DFT results

Crystal, Symmetry, System, Method, Remark, Defect formation enthalpy ΔHf [eV]
triclinic TaSn₂S₄Se₂, No. 1, "Va_{Sn}⁰ (next to 3 S and 3 Se), 36-atom cell, from the pure elements", r2SCAN, doubtful: it includes the strain energy of another functional's geometry, 2.32
trigonal Y₃PdAuAgIn₃, No. 143, "In_{Y}⁰, 27-atom cell, from the pure elements", r²SCAN+D3(BJ)-ATM+SOC, doubtful: it includes the strain energy of another functional's geometry, 1.93
tetragonal barium palladium silver antimonide (BaPdAgSb₂), No. 129, "Sb_{Ag}⁰, 30-atom cell, from the pure elements", HSE06, doubtful: it includes the strain energy of another functional's geometry, 0.96
tetragonal TaVSi₂As₂, No. 99, "Va_{Si}⁰, 24-atom cell, from the pure elements", PBEsol, -, 2.17
orthorhombic Mg₂Cd₂S₃Se, No. 65, "Va_{S}⁰ (next to 4 Cd and 2 Mg), 32-atom cell, from the pure elements", PET-OMAD-S+D3(BJ) (machine-learned potential), -, 2.91
Ca2MnSnSe4, P2/m, "neutral Mn vacancy, 32-atom cell, from the pure elements", PET-OMat-S (machine-learned potential), -, 0.84
hexagonal La-Ru compound LaRu, No. 194, "Xeᵢ⁰, 32-atom cell, from the pure elements", r²SCAN+rVV10, doubtful, 5.92
TaNb5Ir2, P-4m2, "neutral Nb vacancy (site 1 of 2), 32-atom cell, from the pure elements", HSE06, doubtful: it includes the strain energy of another functional's geometry, 3.79
SrZn3Sb3, R-3, "neutral Zn interstitial, 28-atom cell, from the pure elements", r²SCAN+D3(BJ), -, -0.44
triclinic WVS₂Se₂, No. 1, "Va_{Se}⁰ (site 2 of 4), 24-atom cell, from the pure elements", r²SCAN+D3(BJ), -, 2.74
trigonal zirconium silicide (Zr₁₀Si₇), No. 162, "Cᵢ⁰, 34-atom cell, Si-rich", r2SCAN, -, -0.94
Cd4ZnSeTe4, I-4m2, "neutral Te-on-Cd antisite (next to 2 Se and 2 Te), 30-atom cell, from the pure elements", LDA, doubtful: it includes the strain energy of another functional's geometry, 2.44
tetragonal In-Bi compound InBi, No. 87, "Hᵢ⁰, 24-atom cell, In-rich", GAM, doubtful: it includes the strain energy of another functional's geometry, 1.08
triclinic SnSi₅C₂Ge₄, No. 1, "Va_{Si}⁰ (site 4 of 5), 24-atom cell, from the pure elements", PBEsol, doubtful: it relaxed to a cell whose proportions differ from the given one's by over 8%, -0.75
monoclinic Ca-Au-Ga compound Ca₃Au₂Ga₇, No. 12, "Caᵢ⁰, 36-atom cell, from the pure elements", PBEsol, -, 1.48
orthorhombic Ru-Pt compound Ru₅Pt₃, No. 35, "Va_{Pt}⁰ (site 2 of 2), 32-atom cell, Ru-rich", PBEsol, -, 1.96